Calculated properties

thermal-mode ALD of WSi2, step 1 W(CH3)6, step 2 SiH3Cl, on the Si-terminated tetragonal WSi2(112) growth surface, doses: 10 Pa for 2 s then 100 Pa for 10 s, with 5 s purges by a mean-field microkinetic model on rev-vdW-DF2 (worse than guessing on published processes) (remark: this model missed its lab check; growth from the precursor alone may be false; the model has no sink for the precursor's carbon, so any that stays limits growth; some by-products' volatility is assumed; saturation is unsure, as dense layers rebuild the surface; no growth of WSi2, with solid C favoured; that may be false, as this functional puts deposition too far uphill; not yet steady) -> net Si growth per cycle at 200 °C 0.0075 atoms/nm², net W growth per cycle at 200 °C 0.00 atoms/nm²
thermal ALD of TiSi2 on Si-terminated C49-TiSi2(021) (axes a < c < b) from Ti(N(CH3)2)4, then SiH3Cl, doses: 10 Pa for 2 s then 100 Pa for 10 s, with 5 s purges by a mean-field microkinetic model on RPBE//rev-vdW-DF2 (worse than guessing on published processes) (remark: this model missed its lab check; the model has no sink for the precursor's carbon, so any that stays limits growth; saturation is unsure, as dense layers rebuild the surface; no growth of TiSi2; that may be false, as this functional puts deposition too far uphill) -> net Si growth per cycle at 100 °C 0.00 atoms/nm², net Ti growth per cycle at 100 °C 0.00 atoms/nm², net Si growth per cycle at 200 °C 0.00 atoms/nm², net Ti growth per cycle at 200 °C 0.00 atoms/nm², net Si growth per cycle at 300 °C 0.00 atoms/nm², net Ti growth per cycle at 300 °C 0.00 atoms/nm²
TaF5/SiH3Cl thermal ALD of TaSi2 (TaF5 dosed first) on Si-terminated TaSi2(10-12), doses: 10 Pa for 2 s then 100 Pa for 10 s, with 5 s purges by a mean-field microkinetic model on optB88-vdW//rev-vdW-DF2 (worse than guessing on published processes) (remark: this model missed its lab check; some by-products' volatility is assumed; saturation is unsure, as dense layers rebuild the surface; self-limited growth; the amount may depend on the film's assumed reach) -> net Si growth per cycle at 300 °C 23 atoms/nm², net Ta growth per cycle at 300 °C 12 atoms/nm², net Si growth per cycle at 400 °C 20 atoms/nm², net Ta growth per cycle at 400 °C 10 atoms/nm²